Computed values

crystal, symmetry, case, functional, remark, length of the most stretched Nb–Nb bond at 7% shear strain [Å], length of the most stretched Nb–Nb bond at 10.5% shear strain [Å], length of the most stretched Nb–Nb bond at 14% shear strain [Å], length of the most stretched Nb–Nb bond at 17.5% shear strain [Å], length of the most stretched Nb–Nb bond at 19.2% shear strain [Å], length of the most stretched Nb–Nb bond at 21% shear strain [Å]
Nb, Im3̄m, "under (110)[11̄0] shear, all other stress components relaxed", DFT-r2SCAN, past the first instability in r2SCAN, 3.409, 3.466, 3.528, 3.593, 3.626, 3.660